Simulation summary

Calculations on AlCl3 adsorbed on amorphous SiO2 with 4.1 F per nm² (associative (non-dissociative) adsorption at 0.69 nm⁻²) with HSE06-D3//r²SCAN+rVV10 (remark: not checked against measurements; one small patch, and a learned potential made the glass; counts from the monomer, though the vapour can be largely dimers; the surface is metastable, as it has a lower form) yield an adsorption energy (negative if bound) of -0.91 eV. Calculations on MoOF2 adsorbed on Mo(110) with optB88-vdW//rev-vdW-DF2 (remark: the same calculation in rev-vdW-DF2 missed its lab check; some starts fell apart, so it may be short-lived) yield an adsorption energy (negative if bound) of -4.44 eV and a formation energy (against Mo(s), HF(g), H2O(g) and H2(g)) of -3.35 eV. Calculations on RuCp2 adsorbed on hydroxylated α-Al2O3(0001), with 15.3 bridging OH per nm² (coverage 0.73 per nm², intact) with RPBE-D3//r²SCAN+rVV10 (remark: not checked against measurements) yield an adsorption energy (negative if bound) of -0.87 eV. Calculations on HfCl4 on θ-TaN(0001) carrying a complete NH overlayer in the lattice sites of the next N layer (associative (non-dissociative) adsorption at 1.12 nm⁻²) with rev-vdW-DF2 (remark: not checked against measurements; an idealized termination) yield an adsorption energy (negative if bound) of -1.13 eV. With rev-vdW-DF2//r²SCAN+rVV10, we obtain for pyridine adsorbed on Si(100)-(2×1), with one H on each dimer atom (associative (non-dissociative) adsorption at 0.85 nm⁻²) (remark: not checked against measurements) an adsorption energy (negative if bound) of -0.28 eV. With r²SCAN+rVV10, we obtain for NH2 adsorbed on the clean m-ZrO2(-111) surface (associative (non-dissociative) adsorption at 0.75 nm⁻²) (remark: not checked against measurements) an adsorption energy (negative if bound) of -1.25 eV. Calculations on iPrOH adsorbed on bare monoclinic WO3(001) (associative (non-dissociative) adsorption at 0.92 nm⁻²) with HSE06-D3//r²SCAN+rVV10 (remark: distant slab atoms move, so it may depend on the cell's size) yield an adsorption energy (negative if bound) of -1.29 eV. With HSE06-D3//r²SCAN+rVV10, we obtain for H2S* on diamond(100)-2×1 with singly H-terminated dimer atoms (associative (non-dissociative) adsorption at 0.99 nm⁻²) (remark: not checked against measurements) an adsorption energy (negative if bound) of -0.18 eV.